With r2SCAN+D3(BJ)-ATM, we obtain for Sr2GeO4 (space group Fddd) an average volume per atom of 15.9 Å³ per atom.

Calculations on a neutral Ga self-interstitial in tetragonal In9GaSn2 (space group No. 123) (24-atom cell) with r2SCAN (remark: doubtful: a label or description may not fit the structure that was computed) yield a DOS within ~0.4 eV of EF of 0.426 states/eV per atom.

With HSE06, we obtain for a thin film exposing the (110) face of TiIrO4 (about 9 Å thick ({100} on the underlying tetragonal axes), with Se for the outermost O) a computed Eg of 0.00 eV.

With PBEsol, we obtain for Ge substituting for Ga in tetragonal Pt2AgGa (space group No. 123) (1 in 8) a DOS within ~0.4 eV of EF of 0.260 states/eV per atom.

With HSE06, we obtain for monoclinic NbTi2SiC4 (space group No. 6) (remark: doubtful: the cells may differ in a second way, such as a distortion that only some of them made, so their differences needn't come from the stated change) a DOS within ~0.4 eV of EF of 0.233 states/eV per atom.

Calculations on hexagonal YIr6Ge3Si (space group No. 187) with optB88-vdW yield a DOS within ~0.4 eV of EF of 0.362 states/eV per atom.

Calculations on a neutral Au monovacancy in hexagonal Hf4AuGeN2 (space group No. 187) (32-atom cell) with r2SCAN+SOC yield a DOS within ~0.4 eV of EF of 0.396 states/eV per atom.

With HSE06, we obtain for a cubic SrAgBi(110) slab (space group No. 216) (7.5 Å film) a computed direct gap Eg,dir of 0.779 eV.

Calculations on substitutional Co (12-fold site) in cubic chromium (space group No. 223) (1 in 32) with PET-OMat-S (machine-learned potential) yield a substitution energy E_sub of -0.13 eV.

Calculations on the (100) surface of LaIrRhSb2 (space group P4/nmm) (6.8 Å film) with PBEsol yield a DOS within ~0.2 eV of EF of 0.818 states/eV per atom.

Calculations on Al substituting for B in rhombohedral BaB2GeO6 (space group No. 148) (12.5% Al) with HSE06 yield an a of 4.843 angstrom, a c-axis lattice parameter of 17.67 angstrom, an average bond length at the dopant site (3 nearest neighbors) of 1.754 angstrom and a ΔV/V (per-atom volumes) of 2.038 %.

With r2SCAN, we obtain for a neutral Te self-interstitial in tetragonal Pb4Se3Te (space group No. 139) (32-atom cell, from the pure elements) an energy of formation of 2.23 eV.

With HSE12, we obtain for the (111) surface of Nb2Ru6B (space group Fm-3m) (4.5 Å film) an electron work function of 4.76 eV.

Calculations on a thin film exposing the (10-11) face of AlP3 (about 10 Å thick, with In for the outermost Al) with HSE06 yield a computed direct gap Eg,dir of 1.660 eV.

With PBEsol, we obtain for a cubic CaMnF6(001) slab (space group No. 225) (8.1 Å film) an ionization potential (IP) of 8.12 eV.

Calculations on a tetragonal TiCoPtGa(100) slab (space group No. 119) (9.6 Å film) with SCAN+rVV10 yield a DOS within ~0.2 eV of EF of 0.649 states/eV per atom.

Calculations on Mn2Fe2Co (space group R3m) with HISS yield a DOS within ~0.2 eV of EF of 0.804 states/eV per atom.

Calculations on monoclinic K2Na2ThO4 (space group No. 12) with PBEsol yield a minimum optical phonon frequency ω_min at the Γ point (imaginary modes negative) of 98.50 1/cm.

Calculations on Al substituting for Si in trigonal Co3Si2 (space group No. 164) (1 in 12) with r2SCAN yield a DOS within ~0.4 eV of EF of 0.477 states/eV per atom.

With r2SCAN, we obtain for monoclinic CuAg2TaSSe3 (space group No. 8) a computed Eg of 1.85 eV.

With HSE06, we obtain for tetragonal Mn2Fe2Co2SnSi (space group No. 115) a DOS within ~0.4 eV of EF of 0.324 states/eV per atom, a spin polarization near the Fermi level of -44.59 % and a largest local spin magnetic moment μ_spin of 4.023 μB.

With r2SCAN+D3(BJ), we obtain for trigonal Ca2CdI6 (space group No. 162) a computed direct gap Eg,dir of 2.954 eV.

Calculations on a tetragonal TiCoAl(100) slab (space group No. 107) (5.6 Å film) with HISS yield a magnetic moment per atom of 0.72 μ_B/atom.

Calculations on a neutral Au monovacancy in trigonal SrAuSi (space group No. 156) (54-atom cell) with PBEsol yield a DOS within ~0.4 eV of EF of 0.570 states/eV per atom.

Calculations on Br substituting for N in hexagonal Ti2InN (space group No. 194) (1 in 8) with r2SCAN yield a substitution energy E_sub of 5.93 eV.

With r2SCAN+rVV10, we obtain for Hf substituting for Ta (site 2 of 2) in 6R-tantalum diselenide (25% Hf) a DOS within ~0.4 eV of EF of 0.488 states/eV per atom.

With PBEsol, we obtain for neutral antisite Ni on the Pt sublattice (next to 6 Ni and 6 Pt) in monoclinic CoPt4Ni3 (space group No. 12) (24-atom cell, from the pure elements) an energy of formation of 0.17 eV.

Calculations on a neutral H interstitial in rhombohedral Mg4Pt2Ag (space group No. 166) (28-atom cell) with PBEsol yield a DOS within ~0.4 eV of EF of 0.328 states/eV per atom.

With v2-sregTM, we obtain for monoclinic Hf2Zr3C5 (space group No. 12) a DOS within ~0.4 eV of EF of 0.147 states/eV per atom.

With PBEsol, we obtain for Ba substituting for Sr (18-fold site) in monoclinic Sr3Ag9In2 (space group No. 12) (1 in 6) a DOS within ~0.4 eV of EF of 0.432 states/eV per atom.

With r2SCAN+D3(BJ), we obtain for rhombohedral CaZnAsCl (space group No. 166) an E_f of -1.54 eV/atom.

Calculations on a neutral O monovacancy in a sheet of vanadium oxytrifluoride (40-atom cell) with PBEsol (remark: doubtful) yield an ionization potential (IP) of 6.57 eV.